{"formula": "HfPt9Zn2", "sg": "P4/mmm", "xc": "r2SCAN", "CIE L*": 82, "a* coordinate in CIELAB color space": -3, "CIELAB yellow-blue coordinate b*": -6, "chroma C*": 7}
{"formula": "monoclinic V2W3Mo2", "sg": "C2/m", "xc": "r2SCAN", "CIE L*": 80, "a* coordinate in CIELAB color space": 2, "CIELAB yellow-blue coordinate b*": 0.00, "chroma C*": 2}
{"formula": "tetragonal CaFeP", "sg": "P4/nmm", "xc": "r2SCAN+rVV10", "CIE L*": 72, "a* coordinate in CIELAB color space": -3, "CIELAB yellow-blue coordinate b*": 7, "chroma C*": 8}
{"formula": "tetragonal TiPd14Sn", "sg": "P4/mmm", "xc": "r2SCAN", "CIE L*": 85, "a* coordinate in CIELAB color space": 0.00, "CIELAB yellow-blue coordinate b*": 3, "chroma C*": 3}
{"formula": "cubic SrPd3O4", "sg": "Pm-3n", "xc": "r2SCAN", "CIE L*": 64, "a* coordinate in CIELAB color space": 10, "CIELAB yellow-blue coordinate b*": -4, "chroma C*": 10}
{"formula": "orthorhombic Y5ON4", "sg": "Immm", "xc": "r2SCAN", "CIE L*": 36, "a* coordinate in CIELAB color space": -6, "CIELAB yellow-blue coordinate b*": -24, "chroma C*": 25}
{"formula": "orthorhombic Mg5Rh2Pt", "sg": "Pbam", "xc": "r2SCAN", "CIE L*": 79, "a* coordinate in CIELAB color space": 1, "CIELAB yellow-blue coordinate b*": -1, "chroma C*": 1}
{"formula": "tetragonal Nb2VRu5B2", "sg": "P4/mbm", "xc": "r2SCAN", "CIE L*": 82, "a* coordinate in CIELAB color space": -1, "CIELAB yellow-blue coordinate b*": -1, "chroma C*": 2}
{"formula": "CaY2Ir9", "sg": "R-3m", "xc": "r2SCAN", "CIE L*": 84, "a* coordinate in CIELAB color space": 0.00, "CIELAB yellow-blue coordinate b*": 4, "chroma C*": 4}
{"formula": "orthorhombic YSc2CuAl3Ge2", "sg": "Amm2", "xc": "r2SCAN", "CIE L*": 78, "a* coordinate in CIELAB color space": 0.00, "CIELAB yellow-blue coordinate b*": 2, "chroma C*": 2}
{"formula": "AgAu2Zn", "sg": "Imm2", "xc": "r2SCAN", "CIE L*": 90, "a* coordinate in CIELAB color space": 3, "CIELAB yellow-blue coordinate b*": 19, "chroma C*": 19}
{"formula": "tetragonal LaIn2Ga2", "sg": "I4/mmm", "xc": "r2SCAN", "CIE L*": 81, "a* coordinate in CIELAB color space": 0.00, "CIELAB yellow-blue coordinate b*": -4, "chroma C*": 4}
{"formula": "orthorhombic Rh5IrZn6", "sg": "Cmmm", "xc": "r2SCAN", "CIE L*": 73, "a* coordinate in CIELAB color space": -1, "CIELAB yellow-blue coordinate b*": -4, "chroma C*": 4}
{"formula": "Pt3Cu4", "sg": "R3", "xc": "r2SCAN", "CIE L*": 83, "a* coordinate in CIELAB color space": 1, "CIELAB yellow-blue coordinate b*": 3, "chroma C*": 3}
{"formula": "tetragonal MoPt14Cu", "sg": "P4/mmm", "xc": "r2SCAN", "CIE L*": 89, "a* coordinate in CIELAB color space": 0.00, "CIELAB yellow-blue coordinate b*": 3, "chroma C*": 3}
{"formula": "monoclinic CuGeSe3", "sg": "P2_1/m", "xc": "r2SCAN+rVV10", "CIE L*": 61, "a* coordinate in CIELAB color space": 2, "CIELAB yellow-blue coordinate b*": 5, "chroma C*": 5}
{"formula": "tetragonal Ru2IrGa4", "sg": "I4/mmm", "xc": "r2SCAN", "CIE L*": 82, "a* coordinate in CIELAB color space": -4, "CIELAB yellow-blue coordinate b*": 3, "chroma C*": 5}
{"formula": "rhombohedral Ca4AgCd3", "sg": "R-3m", "xc": "r2SCAN", "CIE L*": 71, "a* coordinate in CIELAB color space": 3, "CIELAB yellow-blue coordinate b*": -7, "chroma C*": 7}
{"formula": "rhombohedral ZrNb3C4", "sg": "R-3m", "xc": "r2SCAN", "CIE L*": 66, "a* coordinate in CIELAB color space": 7, "CIELAB yellow-blue coordinate b*": 4, "chroma C*": 8}
{"formula": "Ca2MgAg", "sg": "P4/mmm", "xc": "r2SCAN", "CIE L*": 81, "a* coordinate in CIELAB color space": 7, "CIELAB yellow-blue coordinate b*": 1, "chroma C*": 7}
{"formula": "tetragonal Nb3Pd2", "sg": "I4/mmm", "xc": "r2SCAN", "CIE L*": 82, "a* coordinate in CIELAB color space": 2, "CIELAB yellow-blue coordinate b*": 5, "chroma C*": 5}
{"formula": "Hf2Ni2Ir", "sg": "P4/mbm", "xc": "r2SCAN", "CIE L*": 77, "a* coordinate in CIELAB color space": 1, "CIELAB yellow-blue coordinate b*": 8, "chroma C*": 8}
{"formula": "hexagonal LaPtAs", "sg": "P6_3/mmc", "xc": "r2SCAN", "CIE L*": 70, "a* coordinate in CIELAB color space": -3, "CIELAB yellow-blue coordinate b*": 4, "chroma C*": 5}
{"formula": "cubic Zr2Mo", "sg": "Fd-3m", "xc": "r2SCAN", "CIE L*": 84, "a* coordinate in CIELAB color space": 1, "CIELAB yellow-blue coordinate b*": 2, "chroma C*": 3}
{"formula": "tetragonal TiZn", "sg": "P4/mmm", "xc": "r2SCAN", "CIE L*": 76, "a* coordinate in CIELAB color space": 3, "CIELAB yellow-blue coordinate b*": -1, "chroma C*": 3}
{"formula": "monoclinic La2Rh2Si", "sg": "C2/c", "xc": "r2SCAN", "CIE L*": 77, "a* coordinate in CIELAB color space": 2, "CIELAB yellow-blue coordinate b*": 0.00, "chroma C*": 2}
{"formula": "orthorhombic CaPd2In5", "sg": "Immm", "xc": "r2SCAN", "CIE L*": 86, "a* coordinate in CIELAB color space": -1, "CIELAB yellow-blue coordinate b*": 5, "chroma C*": 5}
{"formula": "Fe2CoCuN", "sg": "P4/mmm", "xc": "r2SCAN", "CIE L*": 73, "a* coordinate in CIELAB color space": 2, "CIELAB yellow-blue coordinate b*": 1, "chroma C*": 2}
{"formula": "Ba2PtIn3", "sg": "Cm", "xc": "r2SCAN", "CIE L*": 76, "a* coordinate in CIELAB color space": 3, "CIELAB yellow-blue coordinate b*": 4, "chroma C*": 5}
{"formula": "Ca2GaAl", "sg": "Cmcm", "xc": "r2SCAN", "CIE L*": 80, "a* coordinate in CIELAB color space": 0.00, "CIELAB yellow-blue coordinate b*": 4, "chroma C*": 4}
{"formula": "hexagonal Pd3Zn3Al2", "sg": "P-62m", "xc": "r2SCAN", "CIE L*": 82, "a* coordinate in CIELAB color space": 1, "CIELAB yellow-blue coordinate b*": 3, "chroma C*": 3}
{"formula": "monoclinic Pt8Zn2Si", "sg": "C2/m", "xc": "r2SCAN", "CIE L*": 82, "a* coordinate in CIELAB color space": -1, "CIELAB yellow-blue coordinate b*": 3, "chroma C*": 3}